Calculated properties

When a Ga atom (bonded to 5 O; 3.46 Å from the defect) at interstitial H (charge -1; as a hydroxyl; nearest metals Ga at 2.4 Å, Ga at 2.5 Å, Ga at 2.5 Å, Ga at 2.6 Å and Ga at 2.7 Å) in a-Ga2O3 is calculated with r2SCAN (remark: such values missed their lab check; a learned potential made the glass; metals trap two of the electrons, and in HSE06 such forms are almost never as stable as charge +1; includes a lasting rearrangement of the glass), the quadrupole coupling C_Q of ⁷¹Ga is 16.3 MHz and the field-gradient asymmetry η is 0.83.

We ran r2SCAN on Ca diffusing interstitially in diamond-cubic Ge (Fd-3m) (path: the lowest for long-range travel, charge +2) (remark: this method missed its lab check) and found that its migration barrier at a hydrostatic volume change of -1.5% is 1.465 eV, its migration barrier at a hydrostatic volume change of +1.5% is 1.384 eV, its migration barrier at -2% biaxial strain in the (001) plane in the most favourable orientation is 1.484 eV, its migration barrier at +2% biaxial strain in the (001) plane in the most favourable orientation is 1.346 eV, its migration barrier at -1% strain under uniaxial stress along [110] in the most favourable orientation is 1.391 eV and its migration barrier at +1% strain under uniaxial stress along [110] in the most favourable orientation is 1.360 eV.

When an In atom (with a share of the trapped electrons; neighbours O at 2.05, 2.06 and 2.08 Å; nearest metal In at 2.66 Å; 2.49 Å from the defect) at interstitial H (charge -1; as a hydroxyl; nearest metals Zn at 2.2 Å, Zn at 2.3 Å, In at 2.5 Å, Zn at 2.7 Å and Zn at 2.9 Å) in amorphous In-Ga-Zn-O (In:Ga:Zn = 1:1:4) is calculated with LAK on r2SCAN geometries (remark: such values missed their lab check, which had only other elements; a learned potential made the glass; metals trap two of the electrons, and in HSE06 such forms are almost never as stable as charge +1; includes a lasting rearrangement of the glass), the quadrupole coupling C_Q of ¹¹⁵In is -205 MHz and the field-gradient asymmetry η is 0.31.

When the reaction [CH2O]* + HfI4 → I* + [CH2O]HfI3* at a full inhibitor layer of trimethoxy(propyl)silane (bound by Si(nPr)(OMe)3 → SiC5H13O2* + CH2O* + ½ H2; 2.0 per nm²) on bare W(110) (1.48 nm² cell, gas at 10 Pa) is calculated with transition-state theory on r2SCAN+rVV10 (remark: not checked against measurements; from a constrained structure, not a true saddle; the true top may be higher; with estimated vibrations), the log10 of the prefactor of the reaction from the adsorbed state in s⁻¹ (250 °C) is 12.1 and the log10 of the rate constant of the reaction from the adsorbed state in s⁻¹ (250 °C) is 3.6.

When the gas-phase ion-pair formation e⁻ + SbHF2 → SbHF⁺ + F⁻ + e⁻ is calculated with r2SCAN-D4//ωB97X-D3(BJ) (remark: not checked against measurements), the thermochemical threshold energy at 0 K is 10.15 eV.

When the reaction Ti(N(CH3)2)2Cl2* + Al(N(CH3)2)2* → Al(N(CH3)2)2Cl* + Ti(N(CH3)2)2Cl* on Al-terminated γ-TiAl(110) is calculated with harmonic transition-state theory on RPBE//rev-vdW-DF2 (remark: may include the slab's own magnetism; close to its periodic image, so may depend on the cell's size), the log10 of the backward rate constant in s⁻¹ (300 °C, per site at unit coverages) is 4.5.

We ran ωB97M-V/SMD//B3LYP-D4 on the aqueous process that converts H2O2 + Zn(OH)(OIn(OH)2(H2O))(H2O)2 to In(OH)2(OOH)(H2O) + Zn(OH)2(H2O)2 (undissociated molecules at 1 mol/L in pure water, no explicit solvent) (remark: checked against only a few measurements) and found that its Gibbs energy of reaction at 25 °C is 71.1 kJ/mol and its electronic energy of reaction is 94.7 kJ/mol.

We ran r2SCAN+rVV10 on Ni-doped orthorhombic Pbcn HfO2 with 3.12% of cation sites doped and charge-compensating O vacancies on 1.56% of O sites (stress-free, one quasi-random Hf31NiO63 cell) and found that its effective coordination number of Ni is 4.9, its mean bond length of Ni is 2.023 Å, its effective coordination number of Hf is 5.8, its mean bond length of Hf is 2.077 Å, its effective coordination number of O is 2.9 and its mean bond length of O is 2.076 Å.

We ran PBEsol on a 3-atom Pt cluster on the bare m-HfO2(-111) surface (unreacted with the surface) (remark: the same calculation in r2SCAN+rVV10 missed its lab check) and found that its energy of the heaped or upright form less the flat-lying form is -0.61 eV.

We ran ωB97M(2)//PBE0-D3(BJ) on gaseous Al(CH3CH2CH2CH2)(CH3)2 (10 Pa in 100 Pa of N2) (remark: not checked against measurements) and found that its log10 of the equilibrium fraction of formula units that are monomers (100 °C) is 0.0, its log10 of the equilibrium fraction of formula units that are monomers (200 °C) is 0.0, its log10 of the equilibrium fraction of formula units that are monomers (300 °C) is 0.0 and its log10 of the equilibrium fraction of formula units that are monomers (400 °C) is 0.0.

When the stack with 7 ML of (110) BCC W between bottom and top (110) BCC Mo (listed from the bottom up, strained by up to 0.4%, close-packed rows parallel) is calculated with r2SCAN (remark: this method missed its lab check; an idealized interface), the work of adhesion (between the W and the upper Mo) is 6.57 J/m².

We ran RPBE//rev-vdW-DF2 on the reaction Ru(EtCp)2* → Ru(cyclo[C(CHCH3)CHCHCHCH])(EtCp)* + H* on Ru(0001) precovered with 5.0 O per nm² (1.59 nm² cell) (remark: the barrier may be too high, as the path starts above the reactants' lowest state; any barrier to entering the layer is left out) and found that its energy of the transition state relative to the gas-phase reactant is 1.65 eV.